Computed values

intermetallic Sc₂Ni₃Al₉ (C2/c) by DFT-r2SCAN → nearest neighbours (Ni–Al) 2.40 Å, nearest neighbours (Sc–Al) 2.87 Å
SrLaAg2Ge2 (P-3m1) by DFT-r2SCAN → nearest neighbours (Ag–Ge) 2.60 Å, nearest neighbours (La–Ge) 3.27 Å, nearest neighbours (Sr–Ag) 3.37 Å
Na3PtF7 (Cm) by DFT-r2SCAN → nearest neighbours (Pt–F) 1.94 Å, nearest neighbours (Na–F) 2.09 Å
Zn₃Fe₄Mo₆O₂₄ (zinc iron molybdenum oxide) (P1̄) by r2SCAN+U → nearest neighbours (Mo–O) 1.74 Å, nearest neighbours (Zn–O) 1.95 Å, nearest neighbours (Fe–O) 1.99 Å
Ti₄AlSnC₂ (titanium aluminum tin carbide) (P6̄m2) by DFT-r2SCAN → nearest neighbours (Ti–C) 2.12 Å, nearest neighbours (Ti–Al) 2.88 Å, nearest neighbours (Ti–Sn) 2.95 Å
HfPd₉Sb₂ (hafnium palladium antimonide) (P4/mmm) by DFT-r2SCAN → nearest neighbours (Hf–Pd) 2.80 Å, nearest neighbours (Pd–Pd) 2.80 Å, nearest neighbours (Pd–Sb) 2.82 Å
AuTi₄N₃ (gold titanium nitride) (P6₃/mmc) by DFT-r2SCAN → nearest neighbours (Ti–N) 2.06 Å, nearest neighbours (Au–Ti) 2.85 Å
intermetallic LaSc₃Ni₈ (P3m1) by DFT-r2SCAN → nearest neighbours (Ni–Ni) 2.40 Å, nearest neighbours (Sc–Ni) 2.76 Å, nearest neighbours (La–Ni) 2.90 Å
elpasolite Cs₂NaErCl₆ by r2SCAN+rVV10 → nearest neighbours (Er–Cl) 2.59 Å, nearest neighbours (Na–Cl) 2.71 Å, nearest neighbours (Cs–Cl) 3.74 Å
intermetallic Y₂Co₃Ga (P6₃/mmc) by DFT-r2SCAN → nearest neighbours (Co–Co) 2.48 Å, nearest neighbours (Co–Ga) 2.66 Å, nearest neighbours (Y–Co) 3.01 Å
La3Ru2Zn9 (Immm) by DFT-r2SCAN → nearest neighbours (Zn–Zn) 2.54 Å, nearest neighbours (Ru–Zn) 2.60 Å, nearest neighbours (La–Ru) 2.89 Å, nearest neighbours (La–Zn) 3.08 Å
intermetallic Ti₃MoAl (Cmcm) by DFT-r2SCAN → nearest neighbours (Ti–Mo) 2.71 Å, nearest neighbours (Ti–Al) 2.72 Å
intermetallic ScPt₂Zn (I4/mmm) by DFT-r2SCAN → nearest neighbours (Pt–Zn) 2.77 Å, nearest neighbours (Sc–Pt) 2.77 Å
K₄PdPtAs₂ (potassium palladium platinum arsenide) (C2/m) by r2SCAN+rVV10 → nearest neighbours (Pt–As) 2.40 Å, nearest neighbours (Pd–As) 2.45 Å, nearest neighbours (K–As) 3.31 Å
Ti₃SbTe₃ (P6₃/m) by r2SCAN+rVV10 → nearest neighbours (Ti–Te) 2.75 Å, nearest neighbours (Ti–Sb) 2.80 Å
intermetallic Ca₃AgAl₈ (R3m) by DFT-r2SCAN → nearest neighbours (Al–Al) 2.76 Å, nearest neighbours (Ag–Al) 2.83 Å, nearest neighbours (Ca–Al) 3.21 Å